- K4Dy3BiSe8 in R-3m, gap: HSE06, wavelength: 193, period: 100, width: 30, height: 150: an index that was given by hand (remark: with an index that was given by hand) wire-grid polarizer extinction ratio at 193 nm 62.9 dB, TM transmittance of the wire-grid polarizer at 193 nm 28 %, n (film, λ = 193 nm) 2.21, thin-film extinction coefficient (k) at λ = 193 nm 1.18